Computed values

Crystal, Symmetry, Functional, Remark, Result
Ba4RuIr2O10, Cmc21, r²SCAN, -, elastic constant (C11) 179 GPa; elastic constant (C12) 75.0 GPa; elastic constant (C13) 74.4 GPa; elastic constant (C22) 192 GPa; elastic constant (C23) 79.4 GPa; elastic constant (C33) 153 GPa
Ba2CaAu3Bi4, P-4m2, r²SCAN+rVV10, -, elastic constant (C11) 77.5 GPa; elastic constant (C12) 39.4 GPa; elastic constant (C13) 42.9 GPa; elastic constant (C33) 75.4 GPa; elastic constant (C44) 20.4 GPa; elastic constant (C66) 20.5 GPa
ReTe2Cl12, P-1, r²SCAN+rVV10, -, elastic constant (C45) 0.2 GPa; elastic constant (C46) -2.0 GPa; elastic constant (C56) -2.2 GPa
Fe₂CoSi, P4mm, r²SCAN, -, elastic constant (C11) 312 GPa; elastic constant (C12) 165 GPa; elastic constant (C13) 150 GPa; elastic constant (C33) 368 GPa; elastic constant (C44) 136 GPa; elastic constant (C66) 141 GPa
RbPt2S3, R-3m, r²SCAN, -, elastic constant (C11) 97.5 GPa; elastic constant (C12) 32.9 GPa; elastic constant (C13) 17.2 GPa; elastic constant (C33) 37.6 GPa; elastic constant (C44) 8.0 GPa; elastic constant (C14) -1.8 GPa
Nd2(SO4)3, C2/c, r²SCAN, -, elastic constant (C46) -4.4 GPa
CaYCuS₃, Cmcm, r²SCAN, elastically unstable, elastic constant (C44) -2.5 GPa; elastic constant (C55) 37.6 GPa; elastic constant (C66) 40.9 GPa
Ru₂ZnB₂, Cmmm, r²SCAN, -, elastic constant (C11) 457 GPa; elastic constant (C12) 194 GPa; elastic constant (C13) 143 GPa; elastic constant (C22) 219 GPa; elastic constant (C23) 135 GPa; elastic constant (C33) 476 GPa
Cu₂MgSi₄O₁₂, P1̄, r²SCAN, -, elastic constant (C24) 11.8 GPa; elastic constant (C25) -0.8 GPa; elastic constant (C26) 38.5 GPa; elastic constant (C34) 27.0 GPa; elastic constant (C35) -36.4 GPa; elastic constant (C36) 10.9 GPa
Sc₆Ni₅Zn, Cmmm, r²SCAN, -, elastic constant (C11) 173 GPa; elastic constant (C12) 74.4 GPa; elastic constant (C13) 82.7 GPa; elastic constant (C22) 173 GPa; elastic constant (C23) 81.2 GPa; elastic constant (C33) 168 GPa
ZnNiP₂O₇, P1̄, r²SCAN+U, -, elastic constant (C24) -1.8 GPa; elastic constant (C25) 12.2 GPa; elastic constant (C26) 0.9 GPa; elastic constant (C34) 2.7 GPa; elastic constant (C35) 20.6 GPa; elastic constant (C36) -4.8 GPa
Ba₂Pd₆ZnB, R3̄m, r²SCAN, -, elastic constant (C11) 132 GPa; elastic constant (C12) 66.1 GPa; elastic constant (C13) 71.6 GPa; elastic constant (C33) 119 GPa; elastic constant (C44) 29.8 GPa; elastic constant (C14) -9.1 GPa
HfMn2Ni9, P4/mmm, r²SCAN, -, elastic constant (C11) 270 GPa; elastic constant (C12) 145 GPa; elastic constant (C13) 147 GPa; elastic constant (C33) 260 GPa; elastic constant (C44) 126 GPa; elastic constant (C66) 128 GPa
C13H12AgN3S2, P-1, r²SCAN+rVV10, -, elastic constant (C24) 0.8 GPa; elastic constant (C25) -2.7 GPa; elastic constant (C26) -0.3 GPa; elastic constant (C34) -0.2 GPa; elastic constant (C35) 3.3 GPa; elastic constant (C36) 0.4 GPa
Y₂Pd₉In, P4/mmm, r²SCAN, -, elastic constant (C11) 182 GPa; elastic constant (C12) 123 GPa; elastic constant (C13) 124 GPa; elastic constant (C33) 184 GPa; elastic constant (C44) 74.1 GPa; elastic constant (C66) 68.4 GPa
In₅Te₆, C2/m, r²SCAN+rVV10, -, elastic constant (C46) 5.3 GPa